First-principles data

crystal & symmetry & functional & result \\
\hline
MnCu₂Te₃ & #11 & r²SCAN+rVV10 & maximum magnetic moment on an individual atom 3.88 Bohr magnetons; magnetic polarization J 0.29 T; absolute value of the spin polarization at E_F 52 %; energetic preference for ferromagnetism over the lowest-lying alternative ordering 21 meV per magnetic atom \\
V₅Ba₅O₁₄ & #164 & r²SCAN & maximum magnetic moment on an individual atom 1.66 Bohr magnetons; magnetic polarization J 0.03 T; energetic preference for ferromagnetism over the lowest-lying alternative ordering -4 meV per magnetic atom \\